When Sn6Hf5Sc5 (Amm2) is calculated with r2SCAN, the E_f is -0.56 eV per atom.
We ran r²SCAN+U on MoNpNiO6 (P-31c) and found that its E_f is -2.19 eV per atom.
We ran r²SCAN+rVV10 on PuBa3Se7 (Imm2) and found that its E_f is -1.78 eV per atom.
We ran r2SCAN on NbMnCo4 (F-43m) and found that its E_f is -0.13 eV per atom.
When AuAgBaS2 (Cmme) is calculated with r2SCAN, the E_f is -1.05 eV per atom.
When Ga12CrLa4 (Im-3m) is calculated with r2SCAN, the E_f is -0.54 eV per atom.
When Fe2Mn2VTaGe2 (P-4m2) is calculated with r2SCAN, the E_f is -0.11 eV per atom.
When orthorhombic As2O5 is calculated with r2SCAN, the E_f is -1.21 eV per atom. Experiment gives it a formation enthalpy of -221.1 kcal/mol, or -1.37 eV/atom (298 K).
We ran r2SCAN on Zr3NiGe2 (Pnma) and found that its E_f is -0.81 eV per atom.
When RuI3Br (P21/m) is calculated with r²SCAN+rVV10, the E_f is -0.16 eV per atom.
We ran r²SCAN+U on Sr10FeRu4O20 (I4/m) and found that its E_f is -2.48 eV per atom.
We ran r2SCAN on AgRh2Sr6 (P-31m) and found that its E_f is -0.16 eV per atom.
When ScTaRu2 (Pmma) is calculated with r2SCAN, the E_f is -0.66 eV per atom.
We ran r2SCAN on Rh2FeMn3As3 (Amm2) and found that its E_f is -0.42 eV per atom.
When C30H16Cl2CuN4O4 (P-1) is calculated with r²SCAN+rVV10, the E_f is -0.13 eV per atom.
We ran r²SCAN+rVV10 on DyTbK2S4 (P2/m) and found that its E_f is -2.20 eV per atom.
When KSb2PO12S2 (P-1) is calculated with r2SCAN, the E_f is -1.76 eV per atom.
We ran r2SCAN on InZnMn2 (P4/mmm) and found that its E_f is -0.05 eV per atom.
When V2O3F (Amm2) is calculated with r²SCAN+U, the E_f is -2.67 eV per atom.
We ran r2SCAN on Fe6V7B8 (P6/m) and found that its E_f is -0.55 eV per atom.
When SnTl2K2O6 (C2/m) is calculated with r2SCAN, the E_f is -1.37 eV per atom.
When TbHoZn2As2O2 (P4mm) is calculated with r2SCAN, the E_f is -2.06 eV per atom.
When W2Ta2O11 (C2) is calculated with r2SCAN, the E_f is -2.57 eV per atom.
We ran r²SCAN+rVV10 on SnPuCsTe3 (P21/m) and found that its E_f is -1.06 eV per atom.
We ran r2SCAN on Fe2Y (I41/amd) and found that its E_f is 0.04 eV per atom.
When C13H11N3O (P-1) is calculated with r²SCAN+rVV10, the E_f is -0.07 eV per atom.
We ran r2SCAN on Zn3RhNi (Cmcm) and found that its E_f is -0.31 eV per atom.
When Sc6SbTe2 (Pnma) is calculated with r2SCAN, the E_f is -0.92 eV per atom.
When GaIn3Au2 (P-4m2) is calculated with r2SCAN, the E_f is -0.27 eV per atom.
When AlIn2La8 (C2/m) is calculated with r2SCAN, the E_f is -0.33 eV per atom.
We ran r2SCAN on Ir5W4Ta (P4/mmm) and found that its E_f is -0.36 eV per atom.
When LaKCs2F6 (P21/c) is calculated with r2SCAN, the E_f is -3.54 eV per atom.